{"formula": "PdTeI", "sg": "P4₂/mmc", "xc": "r2SCAN+rVV10", "formation energy [eV per atom]": -0.34}